DFT results

Calculations on Sn2TiSe3Te3 (space group Cm) with LDA (remark: doubtful: it includes the strain energy of another functional's geometry) yield a formation energy of -0.38 eV/atom.

With RPA@r2SCAN, we obtain for GeMn₅ (space group P6̄2m, hexagonal) a formation energy of -0.04 eV/atom.

Calculations on BaC₂NiO₆ (space group R3̄m, rhombohedral) with HSE06 (remark: not the ground state; doubtful: it includes the strain energy of another functional's geometry) yield a formation energy of -1.92 eV/atom.

Calculations on Fe₂Ni₅Pt₄Ru₂ (space group Cm, monoclinic) with r2SCAN+rVV10 (remark: doubtful: it includes the strain energy of another functional's geometry) yield a formation energy of -0.03 eV/atom.

Calculations on Ag₂SSe₃SiZn (space group Cc, monoclinic) with r2SCAN yield a formation energy of -0.48 eV/atom.

Calculations on BaPbIn4O8 (space group Pm) with r2SCAN yield a formation energy of -1.78 eV/atom.

With RPA@r2SCAN, we obtain for CuTa (space group P4/mmm, tetragonal) (remark: doubtful: it includes the strain energy of another functional's geometry) a formation energy of 0.16 eV/atom.

Calculations on RuTi₃ (space group Immm, orthorhombic) with HSE06 (remark: doubtful: it includes the strain energy of another functional's geometry) yield a formation energy of -0.50 eV/atom.

With PET-MAD-S 1.6 (machine-learned potential), we obtain for B₃V (space group R3̄m, rhombohedral) a formation energy of -0.54 eV/atom.

With HSE06, we obtain for Sr2CN2F2 (space group P-3m1) a formation energy of -2.27 eV/atom.

With PBEsol+D3(BJ), we obtain for C₁₂H₄N₂Se₂ (space group P1̄, triclinic) (remark: doubtful: it includes the strain energy of another functional's geometry) a formation energy of 0.34 eV/atom.

With PBEsol, we obtain for Hf₄Ir₃Pt₄RhZn₄ (space group P4̄3m, cubic) a formation energy of -0.77 eV/atom.